[GFN1-xTB (tight binding)] SnSi4Ge5 in R3m, -2% biaxial strain in the (0001) plane: DOS near E_F (about ±0.2 eV) = 0.089 states/eV per atom, E(ε) − E(0) = 8.765 meV atom⁻¹, mean in-plane stress (negative in compression) = -2.914 GPa
[DFT-PBEsol] tetragonal Co2FeBe in P4/mmm, tetragonal: DOS near E_F (about ±0.2 eV) = 0.608 states/eV per atom, Fermi-surface average of v_F = 2.673 10⁵ m/s, degree of spin polarisation around E_F = -11.14 %, maximum local spin moment = 2.405 μ_B